amorphous InGaZnO4 with 6.9 OH per nm², surface Ga atom (bonded to 4 O, and to Cl of the adsorbate; 2.0 Å below the adsorbate-free surface's top heavy atom) beside reacted SiCl4 (split into Cl3Si (on O) and Cl (on Ga)), coverage 0.86 per nm² | r2SCAN ΔSCF on r2SCAN+rVV10 geometries (remark: its lab check passed, but had no case like this; one small patch, and a learned potential made the glass; the surface is metastable, as it has a lower form; other products may be lower) | Ga 2p3/2 chemical shift referenced to the substrate's own Ga 2p3/2 line: 0.25 eV | initial-state Ga 2p3/2 chemical shift referenced to the substrate signal: 0.00 eV | final-state term of ΔEB(Ga 2p3/2) relative to the substrate peak: 0.25 eV